First-principles data

bixbyite In2O3 (#206), yttrium dopant on an indium site, In position of site symmetry C2, charge state 0, defect density 1E20/cm³ by PBEsol (partly with r²SCAN force constants) + T-matrix and Boltzmann transport (remark: the same calculation in r2SCAN missed its lab check) → mean phonon-defect scattering rate (0.5 THz) 0.0037 ns⁻¹, mean phonon-defect scattering rate (1 THz) 0.053 ns⁻¹, mean phonon-defect scattering rate (1.5 THz) 0.25 ns⁻¹, mean phonon-defect scattering rate (2 THz) 0.81 ns⁻¹, mean phonon-defect scattering rate (3 THz) 3.7 ns⁻¹, mean phonon-defect scattering rate (4 THz) 4.4 ns⁻¹
zinc blende CSi, zirconium dopant on a carbon site, 1×10²⁰ cm⁻³ neutral defects, zirconium relaxed off-site into a vacancy–interstitial-like configuration by PBEsol (partly with r²SCAN force constants) + T-matrix and Boltzmann transport (remark: the same calculation in r2SCAN missed its lab check; from a small supercell, whose images affect the defect strongly) → mean phonon-defect scattering rate (2 THz) 6.5 ns⁻¹, mean phonon-defect scattering rate (3 THz) 520 ns⁻¹, mean phonon-defect scattering rate (4 THz) 100 ns⁻¹, mean phonon-defect scattering rate (6 THz) 120 ns⁻¹, mean phonon-defect scattering rate (8 THz) 210 ns⁻¹, mean phonon-defect scattering rate (12 THz) 190 ns⁻¹
cubic BN (#216), tin dopant on a boron site, q = +1, n_def = 1 × 10²⁰ cm⁻³, no scattering by free carriers by r²SCAN + T-matrix and Boltzmann transport (remark: this method missed its lab check on dopants that give free carriers; the defect's scattering is probably a little low) → mean phonon-defect scattering rate (3 THz) 3.8 ns⁻¹, mean phonon-defect scattering rate (4 THz) 29 ns⁻¹, mean phonon-defect scattering rate (6 THz) 730 ns⁻¹, mean phonon-defect scattering rate (8 THz) 98 ns⁻¹, mean phonon-defect scattering rate (12 THz) 73 ns⁻¹, mean phonon-defect scattering rate (16 THz) 100 ns⁻¹
rock salt MgO, boron dopant on a magnesium site, defect charge +1, B in a relaxed off-site position, scattering by free carriers excluded, 1e20 defects per cm³ by HSE06 (partly with r²SCAN force constants) + T-matrix and Boltzmann transport (remark: the same calculation in r2SCAN missed its lab check on dopants that give free carriers; the defect's scattering is probably a little low) → mean phonon-defect scattering rate (2 THz) 1.2 ns⁻¹, mean phonon-defect scattering rate (3 THz) 5.8 ns⁻¹, mean phonon-defect scattering rate (4 THz) 17 ns⁻¹, mean phonon-defect scattering rate (6 THz) 150 ns⁻¹, mean phonon-defect scattering rate (8 THz) 150 ns⁻¹, mean phonon-defect scattering rate (12 THz) 210 ns⁻¹
zinc-blende AlAs (F-43m), B on Al's site, neutral, 1e20 defects/cm³ by r²SCAN + T-matrix and Boltzmann transport (remark: this method missed its lab check) → mean phonon-defect scattering rate (0.5 THz) 0.0068 ns⁻¹, mean phonon-defect scattering rate (1 THz) 0.12 ns⁻¹, mean phonon-defect scattering rate (1.5 THz) 0.87 ns⁻¹, mean phonon-defect scattering rate (2 THz) 4.4 ns⁻¹, mean phonon-defect scattering rate (3 THz) 41 ns⁻¹, mean phonon-defect scattering rate (4 THz) 76 ns⁻¹
wurtzite OZn (#186), indium dopant on a zinc site, q = +1, n_def = 1 × 10²⁰ cm⁻³, no scattering by free carriers by HSE06 (partly with r²SCAN force constants) + T-matrix and Boltzmann transport (remark: the same calculation in r2SCAN missed its lab check on dopants that give free carriers; the defect's scattering is probably a little low) → mean phonon-defect scattering rate (1.5 THz) 1.6 ns⁻¹, mean phonon-defect scattering rate (2 THz) 9.7 ns⁻¹, mean phonon-defect scattering rate (3 THz) 38 ns⁻¹, mean phonon-defect scattering rate (4 THz) 23 ns⁻¹
zinc blende AsGa (#216), V_As, q = +1, n_def = 1 × 10²⁰ cm⁻³, no scattering by free carriers by HSE06 (partly with r²SCAN force constants) + T-matrix and Boltzmann transport (remark: the same calculation in r2SCAN missed its lab check on dopants that give free carriers; the defect's scattering is probably a little low; a lower structure may have been missed; this charge state may not be the stable one) → mean phonon-defect scattering rate (0.5 THz) 0.18 ns⁻¹, mean phonon-defect scattering rate (1 THz) 4.4 ns⁻¹, mean phonon-defect scattering rate (1.5 THz) 86 ns⁻¹, mean phonon-defect scattering rate (2 THz) 86 ns⁻¹, mean phonon-defect scattering rate (3 THz) 90 ns⁻¹, mean phonon-defect scattering rate (4 THz) 100 ns⁻¹
wurtzite AlN (P63mc), Ag on Al's site, charge -2, no free-carrier scattering, 1e20 defects/cm³ by PBEsol (partly with r²SCAN force constants) + T-matrix and Boltzmann transport (remark: the same calculation in r2SCAN missed its lab check on dopants that give free carriers; the defect's scattering is probably a little low; from a small supercell, whose images affect the defect strongly) → mean phonon-defect scattering rate (2 THz) 20 ns⁻¹, mean phonon-defect scattering rate (3 THz) 210 ns⁻¹, mean phonon-defect scattering rate (4 THz) 40 ns⁻¹, mean phonon-defect scattering rate (6 THz) 87 ns⁻¹, mean phonon-defect scattering rate (8 THz) 140 ns⁻¹, mean phonon-defect scattering rate (12 THz) 150 ns⁻¹